TiHfCN (R3m), Zr substituting for Hf (next to 6 N), 25% Zr / PBEsol / density of states within about 0.4 eV of the Fermi energy: 0.278 states/eV per atom
ThPd2Si2 (I4/mmm, #139) / LDA / density of states within about 0.4 eV of the Fermi energy: 0.486 states/eV per atom
Ni8MgMn3Sn4 (Pm-3m, #221) / PBEsol / density of states within about 0.4 eV of the Fermi energy: 0.615 states/eV per atom / near-EF spin polarization: -18.22 % / largest on-site spin moment: 3.513 μ_B
Ag2Cu2ZnCd (Imm2) / PBE / density of states within about 0.4 eV of the Fermi energy: 0.334 states/eV per atom
HfVS4 (P2/c, #13) / PBE / density of states within about 0.4 eV of the Fermi energy: 0.448 states/eV per atom / near-EF spin polarization: 77.12 % / largest on-site spin moment: 1.286 μ_B
TaNb2CN2 (Imm2, #44), (001) biaxial strain ε∥ = +1.5%, ordered-cell indexing / PBEsol / density of states within about 0.4 eV of the Fermi energy: 0.390 states/eV per atom
NiSi (Pmmn), neutral Si vacancy, 32-atom cell / r2SCAN+rVV10 / density of states within about 0.4 eV of the Fermi energy: 0.210 states/eV per atom
CoBi3 (Pnma), In substituting for Bi (site 3 of 3), 8.33% In / PBE / density of states within about 0.4 eV of the Fermi energy: 0.658 states/eV per atom
Ca3ZnCu2O6 (P2/m, #10) / rev-vdW-DF2 / density of states within about 0.4 eV of the Fermi energy: 0.147 states/eV per atom
MgPtHgSi (P63mc, #186), Hg-site Zn (Zn(Hg)), 1/8 substitution / LDA / density of states within about 0.4 eV of the Fermi energy: 0.331 states/eV per atom
Hf2ZrCN2 (P-3m1, #164) / rSCAN / density of states within about 0.4 eV of the Fermi energy: 0.272 states/eV per atom
TaWMo (I4mm), neutral H interstitial, 27-atom cell / PBEsol / density of states within about 0.4 eV of the Fermi energy: 0.413 states/eV per atom